Ru in P63/mmc, adsorbed atomic B on the (0001) surface, unreconstructed, with the B step (close-packed, with a triangular microfacet), on the vicinal (01-19) surface with terraces 10.5 Å wide on average, between A and B steps in turn, one B per 8.1 Å of step
functional: r²SCAN+rVV10 on rescaled PBEsol geometries
remark: this method missed its lab check
step-edge binding energy E$_{b}$ (most favourable terrace site to most favourable step site, positive for attraction to the step): 0.23 eV
shift in step-edge energy per unit length for terrace-to-step transfer of boron: -28 meV/Å
log₁₀ of the step/terrace Boltzmann population ratio per site at 25 °C (lowest-energy site of each, dilute limit): 3.9
log₁₀ of the step/terrace Boltzmann population ratio per site at 200 °C (lowest-energy site of each, dilute limit): 2.4
log₁₀ of the step/terrace Boltzmann population ratio per site at 400 °C (lowest-energy site of each, dilute limit): 1.7

Ge(100)-(2×1) with one OH and one H coadsorbed on each dimer in a non-alternating arrangement along the row, O atom (in HO4Ru; bonded to Ru, and to 2 Ge of the surface) of reacted RuO4 (turned into HO4Ru (with H from the slab, on Ge)), coverage 0.78 per nm²
functional: PBEsol ΔSCF on r²SCAN+rVV10 geometries
remark: not checked against measurements; other products may be lower
O 1s binding energy minus that of O bonded to Ru in gaseous RuO$_{4}$: -3.80 eV

ferroelectric orthorhombic hafnium(IV) oxide, Al$_\text{Hf}$-Ti$_\text{Hf}$ complex, in its lowest form at each charge
functional: r2SCAN
remark: the pair may not be bound; not checked against measurements
relaxation volume for q = -2, E$_{F}$ at the VBM: -0.1 Å3
ΔV$_{rel}$ (q = -2, E$_{F}$ = E$_{C}$): -3.7 Å3

gas-phase ligand exchange MoO2(acac)2 + BH3 → MoH(O)2(acac) + BH2OC(CH3)(CHC(CH3)(O)), acac: acetylacetonate
functional: ωB97M-V//ωB97X-D3(BJ)
remark: not checked against measurements
ΔH$_{r}$(T = 298 K): -64.3 kJ mol⁻¹
Gibbs free energy of the products relative to the reactants at 100 °C and 1 bar: -79.1 kJ mol⁻¹
Gibbs free energy of the products relative to the reactants at 200 °C and 1 bar: -83.2 kJ mol⁻¹
Gibbs free energy of the products relative to the reactants at 300 °C and 1 bar: -87.2 kJ mol⁻¹
Gibbs free energy of the products relative to the reactants at 400 °C and 1 bar: -91.2 kJ mol⁻¹

monoclinic ZrO2 in P21/c, Ag on Zr's site, net spin 0 μB at charge -1 and 1 μB at charge -2
functional: DD-r²SCAN
remark: the host also self-traps holes; such values missed their lab check
emission FWHM at 0 K for hole capture in charge state -2: 0.50 eV

wurtzite GaN in P63mc, Au on Ga's site, charge -1, spin 1/2, about C3v symmetry, nucleus: Au with 4 N at 2.15 to 2.22 Å, part of the defect and with the most spin
functional: DD-PBE0 on HSE06 geometries
local spin population from Voronoi analysis: 0.408 electrons

wurtzite AlN in P63mc, Ca on Al's site next to Sc on Al's site, charge +1, spin 1, about Cs symmetry, nucleus: N with 4 Al at 1.86 to 1.91 Å, 2.79 Å from the atom with the most spin, mean of 2 alike
functional: HSE06
smallest-magnitude principal value of the ¹⁴N hyperfine tensor: 0.41 MHz
¹⁴N A-tensor eigenvalue of intermediate magnitude: 0.41 MHz
largest-magnitude principal value of the ¹⁴N hyperfine tensor: 5.71 MHz
core spin-polarisation contribution to the ¹⁴N Fermi contact term: -1.66 MHz

hydroxylated wurtzite ZnO(0001), with 5.6 bridging OH per nm², Si atom (in C3H9Si; bonded to 3 C, and to O of the surface) of reacted SiHMe3 (split into C3H9Si (on O) and H (on Zn)), coverage 0.92 per nm²
functional: HSE06 ΔSCF on r²SCAN+rVV10 geometries
remark: not checked against measurements; the slab has an unscreened polarization field; other products may be lower
core-level Si 2p3/2 binding-energy shift (relative to Si bonded to H and 3 C in gaseous SiHMe3): -2.57 eV

alpha-aluminum(III) oxide in R$\bar{3}$c, Si$_\text{Al}$-Zn$_\text{Al}$ complex, charge -1, spin 1/2, about C1 symmetry, nucleus: O with 1 Si at 1.74 Å and 3 Al at 1.88 to 2.09 Å, 1.74 Å from the atom with the most spin
functional: r²SCAN on HSE06 geometries
remark: this charge is never the stable one; in a test radical the isotropic part was over 25% off the all-electron value
¹⁷O A$_{iso}$: -99.9 MHz
¹⁷O anisotropic hfi parameter (A∥ − a)/2: -7.40 MHz

tetragonal germanium(IV) oxide, Zn$_\text{Ge}$ center, charge 0, spin 1, about Cs symmetry
functional: HSE06
net spin magnetization summed over all Ge sites: -0.04 electrons
net spin magnetization summed over all O sites: 1.88 electrons
net spin magnetization summed over all Zn sites: 0.16 electrons

Zn$_{4}$SeS$_{3}$ in P$\bar{4}$3m, Bi$_\text{S}$ center, an ordered alloy
functional: r²SCAN with HSE06 band edges
remark: such peaks were too low in GaN; this method missed its lab check on levels
PL peak position for radiative hole capture by the -1 charge state: 1.34 eV

hydrogenated silicon-rich silicon nitride (SRN, a-SiN:H, H atomic fraction 13%) represented by Si$_{52}$N$_{56}$H$_{16}$, reaction Si-H + HCl → Si-Cl + H2 of one molecule with one Si-H bond, at one 1.48 Å bond picked for a low transition state, with the attacked Si bonded to 1 H and 3 N, and the leaving H to 1 Si, in the product
functional: r²SCAN+rVV10
remark: the glass is a bond-switching model
Si–Cl distance (attacked atom to the molecule's Cl): 2.07 Å